With r²SCAN, we obtain for NiAl [Pm-3m] (in tension along [211], other stresses relaxed) a length of the most stretched Ni–Ni bond at 12.5% tensile strain of 3.310 Å, a length of the most stretched Ni–Ni bond at 15% tensile strain of 3.393 Å, a length of the most stretched Ni–Ni bond at 17.5% tensile strain of 3.470 Å, a length of the most stretched Ni–Ni bond at 18.1% tensile strain of 3.493 Å, a length of the most stretched Ni–Ni bond at 18.8% tensile strain of 3.515 Å and a length of the most stretched Ni–Ni bond at 20% tensile strain of 3.550 Å.